First-principles data

Q: What does GLLB-SC give for RuAsTe in P2₁/c?
A: The calculated direct band gap is 0.762 eV.

Q: What does r2SCAN+D3(BJ) give for moncheite (platinum ditelluride)?
A: The length of lattice vector a is 4.038 Å, the lattice constant c is 5.285 Å, the ρ_calc is 10.02 g/cm3, the average nearest-neighbor distance ⟨dNN⟩ is 2.700 Å and the mean bond length at the Te site for 3-fold coordination is 2.700 Å.
Measurements on it find a = 4.01, c = 5.201 Å (CdI2 type) and a density of 10.16 g/cm³ (moncheite).

Q: What does r2SCAN give for scandium copper sulfide (Sc₅CuS₈) in F4̄3m?
A: The electron band mass is 0.63 m0.

Q: What does HSE06 give for SrMg2H6 in P-31m (-0.75% biaxial strain in the (11-20) plane) (remark: without LO-TO splitting)?
A: The highest phonon wavenumber at q = 0 (without LO–TO splitting) is 1354 1/cm.

Q: What does PBEsol give for LaNaOTe in P4/nmm?
A: The calculated direct band gap is 2.443 eV.

Task: estimate the r2SCAN+rVV10+SOC result for MgCdPt₂In₂ intermetallic in P4̄m2.
Answer: electronic density of states near the Fermi level (within about 0.4 eV) 0.412 states/eV per atom and mixing enthalpy with respect to F4̄3m MgPtIn and F4̄3m CdPtIn -2.508 meV atom⁻¹

Task: estimate the r2SCAN result for WMoSn intermetallic in I4/mmm (ε_biax = -0.5% in the (001) plane).
Answer: calculated band gap 0.00 eV

Q: What does r2SCAN give for Co3RhFe2Ga2 in Fmmm?
A: The E_f is -0.28 eV atom⁻¹.

Task: estimate the rVV10 result for AlGa₃S₄F₄ in P3m1.
Answer: orientationally averaged effective hole mass (harmonic average) 1.813 m0, modulus of rigidity (Hill average) 19.38 GPa, VRH-averaged elastic modulus E 49.62 GPa, elastic stiffness coefficient c11 95.65 GPa, elastic stiffness coefficient c12 32.94 GPa and elastic stiffness coefficient c13 18.78 GPa

Task: estimate the HSEsol+SOC result for Hf₂Pd₃Ag intermetallic in P4mm.
Answer: atomic volume 16.8 Å3/atom

Task: estimate the r2SCAN result for sodium copper titanium telluride (Na₂Cu₂TiTe₄) in C2/m.
Answer: average Ti-site bond length (6 nearest neighbors) 2.827 Å

Task: estimate the revTPSS result for gallium aluminum arsenide (GaAl₂As₃) in Pmn2₁ (remark: doubtful: it includes the strain energy of another functional's geometry).
Answer: E_f -0.40 eV atom⁻¹